First-principles data

formula; symmetry; system; method; result
Ba1 I4 Li2; Cccm, No. 66; (011) surface; r2SCAN+rVV10; ionization energy 6.93 eV
Al1 Be3 Ga7 I16; P1, No. 1; -; r2SCAN+rVV10, averaged at 300 K; mean hole mass 1.76 mₑ